r2SCAN+rVV10 run on originally adsorbate-free Si(100) with buckled dimer rows in p(2×2) order, with 5.1 Br nm⁻² added by adsorption, surface unit cell of 1.18 nm² (remark: from a provisional projection) finished: mean ICOHP for Br-Si pairs where the added Br binds to 1 Si = -6.43 eV, mean ICOBI per Br–Si bond, added Br with 1 Si neighbors = 0.94